Calculated properties

| compound | space group | system | theory | remark | average nearest-neighbor outward relaxation at the defect site [angstrom] | maximum atomic displacement in the host lattice [angstrom] |
|---|---|---|---|---|---|---|
| monoclinic TiNb$_{2}$HfO$_{8}$ | Pm, #6 | neutral missing niobium atom (site 1 of 2), periodic cell with 24 atoms | r²SCAN | - | 0.172 | 1.023 |
| rhombohedral Zr$_{9}$Hf$_{3}$O$_{4}$ | R32, #155 | neutral missing oxygen atom (next to 3 Hf and 3 Zr), periodic cell with 32 atoms | r²SCAN | - | 0.009 | 0.035 |
| TiCu2Al | P4mm | neutral Al vacancy (site 1 of 3), 48-atom cell | r²SCAN | - | -0.098 | 0.292 |
| orthorhombic GaCr$_{3}$C | Cmcm, #63 | neutral missing gallium atom, periodic cell with 30 atoms | GGA-PBEsol | doubtful | -0.070 | 0.204 |
| Ba2AgAuAs2 | P-6m2 | neutral Ba vacancy, 24-atom cell | r²SCAN | - | -0.025 | 0.108 |
| cubic RuTiBa$_{2}$O$_{6}$ | Fm-3m, #225 | neutral ruthenium on the titanium site, periodic cell with 40 atoms | r²SCAN | - | 0.019 | 0.019 |
| orthorhombic Zr$_{2}$HfO | Pnna, #52 | neutral missing oxygen atom, periodic cell with 32 atoms | r²SCAN | - | 0.011 | 0.042 |
| tetragonal Ru$_{6}$NbTa$_{2}$Ti$_{3}$ | I4/mmm, #139 | neutral tantalum on the titanium site (site 1 of 2), periodic cell with 24 atoms | r²SCAN | - | 0.023 | 0.027 |
| trigonal GaIn$_{7}$Se$_{5}$S$_{3}$ | P3m1, #156 | neutral missing selenium atom (site 2 of 5), periodic cell with 48 atoms | r²SCAN+D3(BJ) | - | -0.378 | 0.380 |
| orthorhombic AlCr | Pnma, #62 | neutral missing chromium atom (next to 8 Al and 6 Cr), periodic cell with 32 atoms | GGA-PBEsol | doubtful | -0.096 | 1.849 |
| monoclinic SnPb$_{3}$S$_{4}$ | P2$_{1}$/m, #11 | neutral missing lead atom (site 3 of 3), periodic cell with 32 atoms | r²SCAN | - | 0.172 | 0.467 |
| Ca9Sn3O2 | P-3m1 | neutral Ca vacancy (14-fold site), 28-atom cell | r²SCAN | - | 0.148 | 0.386 |